According to r²SCAN, GdLaLi2Nb20O32 [P1, #1] has a bulk modulus B_0 of 129 GPa.

According to r2SCAN+U+rVV10, Cr18Si5O33(CH3)5(BO3) [P3, #143] has a bulk modulus B_0 of 39 GPa.